Simulation summary

the aqueous cleavage of the Si-O bond of Si(CH3)2(OH)-OSi(OH)3 (a cluster model of a low-k organosilicate) by H2F3⁻, 3 further explicit waters, etchant at 1 mol/L, associative path / LC-ωPBE-D3(BJ)/SMD//B3LYP-D4 (remark: this method missed its lab check; the change with temperature is unreliable) / common logarithm of the transition-state theory (TST) rate per bond per second in 1 molar etchant at 80 °C: 0.1
single Ta adatom on Co(0001) with both in-plane lattice constants reduced by 1.5% / r²SCAN+rVV10 (remark: not checked against measurements) / activation energy for adatom hopping along the easiest direction: 0.205 eV
wurtzite GaN with Sr on 25% of the cation sites and Zr on 25% of the cation sites, stress-free, one quasi-random Ga24Sr12Zr12N48 cell, lowest unconstrained path found for polarization reversal in 48 formula units / DFT-r2SCAN (remark: not checked against measurements) / energy barrier to polarisation reversal, ΔEb: 23.2 meV per formula unit
hafnium zirconium oxide HfZrO4 (space group No. 7), complex formed by a Ta substitutional on Hf and a N substitutional on O, polar orthorhombic phase, Hf and Zr in alternate (001) planes, charge +1, spin 1/2, on the O site with 2 Hf and 1 Zr at a mean 2.11 Å, about C1 symmetry, nucleus: O with 1 Ta at 2.15 Å, 2 Zr at 2.17 to 2.31 Å, 1 Hf at 2.18 Å and 1 O at 2.46 Å, 2.63 Å from the atom with the most spin / DFT-HSE06 (remark: this charge is never the stable one) / smallest-magnitude principal value of the ¹⁷O hyperfine tensor: -11.4 MHz / ¹⁷O A-tensor eigenvalue of intermediate magnitude: -11.6 MHz / largest-magnitude principal value of the ¹⁷O hyperfine tensor: -34.1 MHz / core contribution to the ¹⁷O Fermi contact term: 5.91 MHz
gaseous SiF2(NH3), name: amminedifluorosilicon / binary-encounter-Bethe (BEB) theory on G0W0 levels//ωB97X-D3(BJ) (remark: this method missed its lab check) / maximum total electron ionization cross section σ_max: 8.54 Å²
gas-phase protolysis Ni(tmeda)Cl2 + CH3CH(CH3)OH → Ni(CH3CH(CH3)O)(tmeda)Cl + HCl, tmeda: tetramethylethylenediamine / r²SCAN-D4//ωB97X-D3(BJ) (remark: the same calculation in ωB97M-V missed its lab check on transition metals' reaction enthalpies) / enthalpy change from reactants to products at 298 K: 90.5 kJ mol⁻¹
monoclinic ZrO2, Sb substitutional on Zr, N↑ − N↓ equivalent to 0 μB at q = +1 and 1 μB at q = 0 / DFT-HSE06 (remark: one charge is never the lowest (negative U); the host also self-traps holes; such barriers missed their lab check, and real ones can be far lower) / classical hole capture barrier at charge 0 from the configuration coordinate diagram: 1.17 eV / Eb (Marcus), hole capture, q = 0: 0.77 eV
4H-SiC, complex formed by N in an interstitial position and an As substitutional on Si, 4H polytype, charge +1, C1 symmetry, local vibrational mode: the highest of 4, mainly a stretch of C-N / RPBE at r²SCAN's lattice / harmonic vibrational frequency: 1377 1/cm
titanium silicide TiSi2 (space group No. 63), P_{i} diffusion, kick-out configuration with P in place of Si at the energy minimum, transport along the fastest axis [001], PH3/H2 atmosphere with 1 bar of each gas, hypothetical dilute solution with no compound forming / r²SCAN+rVV10 + harmonic transition-state theory on rescaled r²SCAN geometries and vibrations (remark: not checked against measurements; the lowest interstitial has a host atom off its site, which may take a high barrier to reach; in the undisturbed crystal it would dissolve less, bind to vacancies more strongly and perhaps move faster; one saddle of the network is mostly a move of host atoms, with an assumed prefactor; a lower path may have been missed; reaching this path from the most stable site may cost more) / common logarithm of the permeability coefficient in atoms per metre per second at 100 °C: -46.7 / common logarithm of the permeability coefficient in atoms per metre per second at 400 °C: -15.8 / common logarithm of the permeability coefficient in atoms per metre per second at 800 °C: -1.4
short-circuited Pt(111)/Hf0.5Zr0.5O2(111)/Pt(111) capacitor with the film in the ferroelectric Pca2_1 phase, 6 cation planes thick, ordered alloy, fcc Pt strained to fit the film, abrupt single-domain model, polarization counted from cubic fluorite, with 1/2 O added for each outermost cation at its top interface, polarized away from the top interface / LDA on r²SCAN+rVV10 geometries (remark: not checked against measurements; an electrode reconstructed; an electrode reconstructed in the reference capacitor) / top-interface n-type SBH change from its stoichiometric value: 0.72 eV
α-cristobalite SiO2(101) with 4.9 single silanols per nm², band of the O-H stretch of hydrogen-bonded OH bonded to Si (one mode per cell) at the reacting site before the step O-HfCl3* + MeOH → O-HfCl2(OMe)* + HCl (earlier: HfCl4 binds at O-H and loses Cl as HCl), 1.6 nm² cell / r²SCAN+rVV10 / average length of the stretching bonds: 0.969 angstrom / interatomic force constant along the bond axis, from the Cartesian Hessian: 45.3 eV/Å² / dHB(H···Cl): 2.26 angstrom
tantalum silicide TaSi2 (space group No. 180), S bound to the Ta vacancy / PBEsol on rescaled r²SCAN geometries (remark: not checked against measurements) / log₁₀ cv for 50% S trapping at 100 °C (cv in vacancies per host atom): -54.0 / log₁₀ cv for 50% S trapping at 400 °C (cv in vacancies per host atom): -30.2 / log₁₀ cv for 50% S trapping at 800 °C (cv in vacancies per host atom): -19.1
step SiH4* → SiH3* + H* on hfac-precovered Ru(0001) (1.3 hfac/nm²), 1.59 nm² cell, hfac: hexafluoroacetylacetonate / harmonic transition-state theory on r²SCAN+rVV10//rev-vdW-DF2 (remark: the same calculation in rev-vdW-DF2 missed its lab check on clean surfaces' barriers; no saddle, as the path falls straight to the products; may be too fast, as any rise to the separated fragments isn't counted; a reactant or product has no intact minimum) / log10 of the reverse reaction rate per site in s⁻¹ at unit coverages and 300 °C: 10.5
bare Cu2O(111), O atom (in C2F3O2; bonded to C; accepting an H bond from O) of reacted CF3COOH (split into C2F3O2 (on Cu) and H (on O)), coverage 0.81 per nm² / r²SCAN on r²SCAN+rVV10 geometries (remark: another termination may be more stable; the surface is metastable, as it has a lower form; includes a rearrangement of the slab; other products may be lower) / ground-state q_Bader(O): -1.20 e
calcium- and germanium-codoped wurtzite GaN, with 4.17% and 4.17% of cation sites occupied, respectively, unstressed, disorder represented by a single Ga44Ca2Ge2N48 quasirandom cell / DFT (LDA) (remark: the same calculation in HSE06 missed its lab check) / calculated E_gap (counting any defect levels): 1.9 eV
Si-Si scission by HF(aq) (Si model cluster: SiH(SiH3)2-SiH3), 6 more waters included explicitly, 1 mol dm⁻³ etchant, proceeds directly with no adduct / ωB97M-V/SMD//B3LYP-D4 (remark: this method missed its lab check) / Gibbs free energy barrier at 25 °C (largest rise from the reactants or any preceding minimum): 117.0 kJ mol⁻¹ / common logarithm of the transition-state theory (TST) rate per bond per second in 1 molar etchant at 25 °C: -7.7 / log k2 (Eyring, per bond, k2 in M⁻¹ s⁻¹, 25 °C, infinite dilution): -7.7
clean Cu(111), band of the antisymmetric Mo-O stretch of O bonded to Cu and Mo (one mode per cell) at the reacting site after the step MoO2Cl2 → MoO2Cl* + Cl*, 0.9 nm² per periodic cell / rev-vdW-DF2 (remark: the product may have lower forms) / average length of the stretching bonds: 1.741 angstrom
C substituting for Si close to the interface between SiO2 and 4H-SiC(1-100), site with 1 C and 3 O neighbors in amorphous SiO2, 0.3 Å away from interface 1 / DFT-HSE06 (remark: one site in one model) / net spin polarization N↑ − N↓ in charge state 0: 0.00 μ_B / minimum bond length at the C atom (C–O bond), charge state 0: 1.380 angstrom / net atomic charge on the C atom from IAO population analysis, charge state 0: 0.62 e
zinc-blende GaAs (space group F-43m), Sn on Ga's site next to a vacancy of Ga, charge -1, spin 1/2, about C1 symmetry, nucleus: As with 4 Ga at 2.45 to 2.48 Å, 4.09 Å from the atom with the most spin / r²SCAN on HSE06 geometries (remark: probably depends on the cell's size; sensitive to the k-mesh) / ⁷⁵As NQCC: 12.1 MHz / Voronoi spin population of the atom: 0.044 electrons
In-Ga-O in the amorphous phase (In:Ga at. ratio 1:2), Ga atom (with a share of the trapped electrons; neighbours O at 1.86, 1.91 and 2.28 Å; H at 1.79 Å; nearest metal Ga at 2.47 Å; 1.38 Å from the defect) at an O vacancy holding one H (charge -1; as H on metal; the missing O was bonded to 2 Ga; nearest metals Ga at 1.4 Å, Ga at 1.7 Å, Ga at 2.6 Å, In at 2.9 Å and In at 3.5 Å) / DFT-r2SCAN (remark: such values missed their lab check; a learned potential made the glass; metals trap two of the electrons, and in HSE06 such forms are almost never as stable as charge +1) / ⁷¹Ga C_Q: -23.5 MHz / EFG tensor asymmetry: 0.89
amorphous In-Ga oxide (In:Ga = 1:1), O atom (bonded to 2 In and 1 Ga; to 2 In and 2 Ga without the defect; 2.73 Å from the defect) at an O vacancy with one H 3.4 Å away (charge -1; as H on metal; the missing O was bonded to 3 In and 1 Ga; the metals nearest to the vacant site are In at 1.5 Å, In at 2.0 Å, Ga at 2.2 Å, In at 3.3 Å and Ga at 3.6 Å) / DFT-r2SCAN (remark: such values missed their lab check; a learned potential made the glass; metals trap two of the electrons, and in HSE06 such forms are almost never as stable as charge +1) / C_Q (e²qQ/h) of ¹⁷O: 4.53 MHz / EFG tensor asymmetry: 0.56
Ga-Zn-O in the amorphous phase (Ga:Zn at. ratio 5:1), Ga atom (bonded to 4 O; 3.74 Å from the defect) at an O vacancy holding one H (charge +1; as H on metal; the missing O was bonded to 3 Ga; nearest metals Ga at 1.8 Å, Ga at 2.1 Å, Ga at 2.9 Å, Ga at 3.1 Å and Ga at 3.7 Å) / HSE06 on r²SCAN geometries (remark: such values missed their lab check; a learned potential made the glass; includes a lasting rearrangement of the glass) / ⁷¹Ga C_Q: 8.4 MHz
AlCpCl adsorbed on Al/Cu-terminated θ-CuAl2(101) / RPBE//rev-vdW-DF2 (remark: the same calculation in rev-vdW-DF2 missed its lab check) / reaction energy to form it from solid aluminum and gaseous CH4, HCl and H2: 5.08 eV
gaseous HfI, name: hafnium monoiodide / binary-encounter-Bethe (BEB) theory on G0W0 levels//ωB97X-D3(BJ) (remark: not checked against measurements) / total electron ionization cross section at 8 eV: 0.591 Å² / total electron ionization cross section at 10 eV: 1.82 Å² / total electron ionization cross section at 12 eV: 3.63 Å² / total electron ionization cross section at 15 eV: 6.21 Å² / total electron ionization cross section at 20 eV: 9.03 Å² / total electron ionization cross section at 30 eV: 11.7 Å²